Calculated properties

## Ge2SSe (space group Pmn21)
MS2 results
remark: doubtful: it includes the strain energy of another functional's geometry
enthalpy of formation: -0.22 eV/atom

## Hg2CuBS4(100) surface (space group I-4), d_slab = 8.2 Å
r²SCAN+rVV10 results
surface formation energy: 0.87 J m-2